Computed values

Ti/C co-substituted wurtzite Al0.75Sc0.25N (8.33% of cation sites Ti, 8.33% of anion sites C), stress-free, one quasi-random Al32Sc12Ti4C4N44 cell, lowest unconstrained path found for polarization reversal in 48 formula units; DFT-PBEsol (remark: not checked against measurements); switching barrier: 61.8 meV per formula unit
vacancy-compensated Ba-doped Pca2₁ Hf0.5Zr0.5O2, Ba on 3.12% of cation sites and vacancies on 1.56% of O sites, (111) film at +3% biaxial strain, one quasi-random Zr16Hf15BaO63 cell, uniform polarization reversal with oxygen crossing the cation planes, through Pbcm; DFT-PBEsol (remark: not checked against measurements); switching barrier: 160.8 meV per formula unit; energy of the reversed state relative to the start, with the dopants left in place: 0.9 meV per formula unit; spontaneous polarization (half the charge switched along c): 72.2 μC/cm²
ferroelectric orthorhombic HfO2 (space group Pca21) with 1.56% of the anion sites occupied by Se, stress-free, Hf32O63Se cell, uniform polarization reversal with oxygen crossing the cation planes, through Pbcm; DFT-PBEsol (remark: not checked against measurements); switching barrier: 144.8 meV per formula unit; energy of the reversed state relative to the start, with the dopants left in place: 0.1 meV per formula unit; spontaneous polarization (half the charge switched along c): 64.7 μC/cm²
polar orthorhombic (Pca21) ZrO2 with V on 3.12% of the cation sites and N on 1.56% of the anion sites, stress-free, one quasi-random Zr31VO63N cell, uniform polarization reversal with oxygen crossing the cation planes, through Pbcm; DFT (LDA) (remark: not checked against measurements); switching barrier: 123.5 meV per formula unit; energy of the reversed state relative to the start, with the dopants left in place: 0.1 meV per formula unit; spontaneous polarization (half the charge switched along c): 67.8 μC/cm²
vacancy-compensated Nd-doped Pca2₁ ZrO2, Nd on 6.25% of cation sites and vacancies on 1.56% of O sites, (001) film at +2% biaxial strain, one quasi-random Zr30Nd2O63 cell, uniform polarization reversal through the tetragonal structure; r2SCAN+rVV10 (remark: not checked against measurements; the band's highest image may be no saddle; the tetragonal structure is distorted); switching barrier: 36.0 meV per formula unit
wurtzite GaN with Ca on 16.7% of the cation sites and Zr on 16.7% of the cation sites, (0001) film at 0% biaxial strain, one quasi-random Ga32Ca8Zr8N48 cell, uniform polarization reversal through the layered hexagonal structure; DFT-PBEsol (remark: not checked against measurements); switching barrier: 302.0 meV per formula unit; energy of the reversed state relative to the start, with the dopants left in place: -2.6 meV per formula unit; spontaneous polarization (half the charge switched along c): 113.2 μC/cm²
Ti-alloyed polar Pca2₁ Hf0.5Zr0.5O2 with Ti on 12.5% of cation sites, (111) film at +2% biaxial strain, one quasi-random Hf14Zr14Ti4O64 cell, lowest unconstrained path found for polarization reversal in 32 formula units; DFT-PBEsol (remark: not checked against measurements); switching barrier: 24.8 meV per formula unit
wurtzite AlN doped with Si (6.25% of cation sites), charge-compensated by cation vacancies (2.08% of cation sites), (0001) film at +3% biaxial strain, one quasi-random Al44Si3N48 cell, lowest unconstrained path found for polarization reversal in 48 formula units; DFT-r2SCAN (remark: not checked against measurements); switching barrier: 59.0 meV per formula unit